DFT results

crystal; symmetry; case; theory; result; measured
HfCrAl6; P4/mmm, #123; -; LDA; "near-Fermi-level density of states (DOS, window half-width ≈ 0.2 eV) 0.468 states/eV per atom; spin polarisation near the Fermi level 31.55 %; max. atomic spin moment m_s 1.357 Bohr magnetons; E_MAE (easy axis > 0) 0.020 meV per atom; MCA energy density (+ easy axis, − easy plane) 0.215 MJ/m³; m_L (most magnetic element) -0.009 Bohr magnetons"; -
D022 TaPd3; -; -; r²SCAN; "near-Fermi-level density of states (DOS, window half-width ≈ 0.2 eV) 0.338 states/eV per atom; mean Fermi speed 5.606 10⁵ m/s; G_VRH 92.68 GPa; Hill Young's modulus E_H 245.2 GPa; elastic modulus C11 304.9 GPa; elastic modulus C12 210.0 GPa"; -
Ta3Zr3VBi2; P-62m, #189; -; HSE06; near-Fermi-level density of states (DOS, window half-width ≈ 0.2 eV) 0.589 states/eV per atom; -
ZrNbVN3; Imm2, #44; -; rSCAN; "near-Fermi-level density of states (DOS, window half-width ≈ 0.2 eV) 0.397 states/eV per atom; spin polarisation near the Fermi level 25.78 %; max. atomic spin moment m_s 1.858 Bohr magnetons"; -
Ba2BiPbS6; P4/mmm, #123; -; PBEsol; near-Fermi-level density of states (DOS, window half-width ≈ 0.2 eV) 0.456 states/eV per atom; -
Sb3Se4; R-3m, #166; ε_[11-20] = -1.2%, uniaxial; rev-vdW-DF2; "near-Fermi-level density of states (DOS, window half-width ≈ 0.2 eV) 0.446 states/eV per atom; E_strain -0.079 meV per atom; uniaxial tensile stress (negative in compression) 0.070 GPa"; -
Au4NiCd; P4/mmm, #123; -; r²SCAN; near-Fermi-level density of states (DOS, window half-width ≈ 0.2 eV) 0.378 states/eV per atom; -
Co3Ga; Cmcm, #63; spin polarization neglected; r²SCAN; "near-Fermi-level density of states (DOS, window half-width ≈ 0.2 eV) 1.879 states/eV per atom; energy relative to the ferromagnetically initialized state 359.8 meV per Co atom"; -
V3NbAl2N2; P3m1, #156; (11-20) plane strained biaxially by +3%, remaining dimensions unchanged; PBEsol; "near-Fermi-level density of states (DOS, window half-width ≈ 0.2 eV) 0.685 states/eV per atom; E_strain 29.48 meV per atom; average in-plane stress (tensile positive) 12.16 GPa"; -
Cr3Si-type Mo3Si; -; -; PBEsol; "near-Fermi-level density of states (DOS, window half-width ≈ 0.2 eV) 0.490 states/eV per atom; G_VRH 139.6 GPa; Hill Young's modulus E_H 356.9 GPa; elastic modulus C11 502.1 GPa; elastic modulus C12 151.6 GPa; elastic modulus C44 119.8 GPa"; Young's modulus 294.2 GPa (293 K), C11 505 GPa (single crystal, nanoindentation), C44 130 GPa (single crystal, nanoindentation)
CuClI; P-1, #2; -; rev-vdW-DF2; near-Fermi-level density of states (DOS, window half-width ≈ 0.2 eV) 0.577 states/eV per atom; -
MoNiAg2Al6; Amm2; at 9 GPa; HSE06; near-Fermi-level density of states (DOS, window half-width ≈ 0.2 eV) 0.190 states/eV per atom; -
VCu3; Pm-3m; -; LDA; "near-Fermi-level density of states (DOS, window half-width ≈ 0.2 eV) 0.791 states/eV per atom; mean Fermi speed 2.987 10⁵ m/s; spin polarisation near the Fermi level -15.35 %; elastic modulus C11 208.6 GPa; elastic modulus C12 152.2 GPa; elastic modulus C44 80.71 GPa"; -
MoCrPt6; P4/mmm, #123; -; LDA; "near-Fermi-level density of states (DOS, window half-width ≈ 0.2 eV) 0.957 states/eV per atom; spin polarisation near the Fermi level 42.60 %; max. atomic spin moment m_s 2.862 Bohr magnetons; E_MAE (easy axis > 0) 0.138 meV per atom; MCA energy density (+ easy axis, − easy plane) 1.495 MJ/m³; m_L (most magnetic element) 0.099 Bohr magnetons"; -
CoNi4; R-3m, #166; ε_[0001] = +1.2%, uniaxial; PBEsol; "near-Fermi-level density of states (DOS, window half-width ≈ 0.2 eV) 1.347 states/eV per atom; spin polarisation near the Fermi level -75.34 %; max. atomic spin moment m_s 1.670 Bohr magnetons; E_strain 1.676 meV per atom; uniaxial tensile stress (negative in compression) 4.500 GPa"; -
RhCu7; Fm-3m; -; LDA; near-Fermi-level density of states (DOS, window half-width ≈ 0.2 eV) 0.450 states/eV per atom; -